Computed values

## ordered In0.25Ga0.25Al0.5N [I-4], (001) plane strained biaxially by +1.5%
PBEsol results
remark: without LO-TO splitting
highest Γ-point phonon frequency: 697 1/cm

## YNi4Ga [Cmmm]
PET-OMat-S (machine-learned potential) results
remark: without LO-TO splitting
highest Γ-point phonon frequency: 312 1/cm

## Al2RuRh [Fm-3m]
HSE06 results
remark: doubtful: it includes the strain energy of another functional's geometry
formation enthalpy: -1.18 eV/atom

## CaLiTeI [R3m]
PBEsol+D3(BJ) results
remark: doubtful
hole effective mass m_h* harmonically averaged over directions: 1.931 m_0

## Ag3Si [P63/mmc]
HSE06 results
D(E) averaged from about 0.2 eV below to about 0.2 eV above E_F: 0.223 states/eV per atom

## HgBe3S3Se [R3m]
PBEsol results
remark: without LO-TO splitting
highest Γ-point phonon frequency: 638 1/cm

## SnCaS3 [Pnma]
r2SCAN results
remark: without LO-TO splitting
highest Γ-point phonon frequency: 331 1/cm

## AlB2-type niobium diboride, (10-10) plane strained biaxially by -1.6%
HSE06 results
D(E) averaged from about 0.2 eV below to about 0.2 eV above E_F: 0.272 states/eV per atom
Fermi velocity averaged over the Fermi surface: 10.00 10⁵ m/s
strain energy E_s: 10.17 meV atom⁻¹
average of the two in-plane principal stresses (tension taken as positive): -11.88 GPa

## MoMg3P4 [Pmn21], +1% axial strain along [100] at fixed cross-section
LDA results
calculated min. direct gap: 0.912 eV

## AlIrFeHf [F-43m], lattice fixed to that of HfFeIrIn
revTPSS results
magnetic moment per atom: 0.00 μB/atom

## HgCd5Se4Te2 [P3m1]
PET-OMat-S (machine-learned potential) results
lowest Γ-point phonon frequency excluding acoustic modes (imaginary reported as negative): 18.37 1/cm
directionally averaged lattice thermal conductivity κ_L at 300 K: 1.846 W/(m·K)
κ_ph(300 K) perpendicular to the c axis: 1.879 W/(m·K)
c-axis component of the lattice thermal conductivity tensor at 300 K: 1.781 W/(m·K)
direction-averaged lattice contribution to the thermal conductivity at 300 K with every element isotopically pure: 1.864 W/(m·K)

## full-Heusler TaFe2Al [Fm-3m], at 4 GPa
LC-ωPBE results
volume: 12.0 Å³ per atom

## BeMgGe2As4 [I-4]
PET-OMAD-S (machine-learned potential) results
Hill-averaged shear modulus G_H: 30.71 GPa
E_Hill: 78.96 GPa
C11: 88.18 GPa
C12: 47.73 GPa
C13: 47.49 GPa
C33: 90.85 GPa

## D03 trimanganese silicide, under uniaxial strain of -2.4% in the [001] direction
AM05 results
magnetic moment per atom: 0.29 μB/atom

## WB2 (tungsten diboride) [R-3m]
vdW-DF-cx results
remark: doubtful: it includes the strain energy of another functional's geometry
formation enthalpy: -0.36 eV/atom

## CdBaO2 [P3121]
HSE06 results
calculated min. direct gap: 3.021 eV
Hill-averaged shear modulus G_H: 21.15 GPa
E_Hill: 58.06 GPa
C11: 112.0 GPa
C12: 72.12 GPa
C13: 55.09 GPa